First-principles data

Task: estimate the r²SCAN+rVV10 result for NaNpCl6 (C2/m, no. 12).
Answer: electron affinity (EA) of a single layer 6.47 eV, net magnetisation M of the isolated layer 2 μB per formula unit, geometric thickness of one layer (without vdW radii) 3.54 Å, center-to-center distance between adjacent layers in the bulk 5.40 Å and shortest interlayer contact 3.65 Å

Q: What does r²SCAN+rVV10 give for PdSnSe4 (C2/m)?
A: The electron affinity (EA) of a single layer is 5.24 eV, the geometric thickness of one layer (without vdW radii) is 3.02 Å, the center-to-center distance between adjacent layers in the bulk is 5.72 Å and the shortest interlayer contact is 3.55 Å.

Q: What does r²SCAN+rVV10 give for ZrOTe (P4/nmm, no. 129)?
A: The electron affinity (EA) of a single layer is 4.51 eV, the geometric thickness of one layer (without vdW radii) is 5.73 Å, the relaxation strain of the exfoliated layer is 0.0 %, the center-to-center distance between adjacent layers in the bulk is 8.99 Å and the shortest interlayer contact is 4.16 Å.

Task: estimate the r²SCAN+rVV10 result for AlGeSe3 (P-31m).
Answer: electron affinity (EA) of a single layer 3.92 eV, geometric thickness of one layer (without vdW radii) 3.26 Å, relaxation strain of the exfoliated layer 0.0 %, center-to-center distance between adjacent layers in the bulk 6.69 Å and shortest interlayer contact 3.84 Å

Task: estimate the r²SCAN+rVV10 result for TlAsO3 (R-3, no. 148).
Answer: electron affinity (EA) of a single layer 2.03 eV, geometric thickness of one layer (without vdW radii) 5.38 Å, relaxation strain of the exfoliated layer -0.3 %, center-to-center distance between adjacent layers in the bulk 7.55 Å and shortest interlayer contact 3.57 Å

Task: estimate the r²SCAN+rVV10 result for ZrS2 (R-3m).
Answer: electron affinity (EA) of a single layer 5.27 eV, geometric thickness of one layer (without vdW radii) 2.88 Å, relaxation strain of the exfoliated layer 0.0 %, center-to-center distance between adjacent layers in the bulk 5.93 Å and shortest interlayer contact 3.66 Å

Q: What does r²SCAN+rVV10 give for AgSbBr4 (C2/c)?
A: The electron affinity (EA) of a single layer is 4.02 eV, the geometric thickness of one layer (without vdW radii) is 6.08 Å, the center-to-center distance between adjacent layers in the bulk is 7.87 Å and the shortest interlayer contact is 3.82 Å.

Task: estimate the r²SCAN+rVV10 result for PtSe2Cl2 (C2/m, no. 12).
Answer: electron affinity (EA) of a single layer 5.60 eV, geometric thickness of one layer (without vdW radii) 4.36 Å, center-to-center distance between adjacent layers in the bulk 6.56 Å and shortest interlayer contact 3.50 Å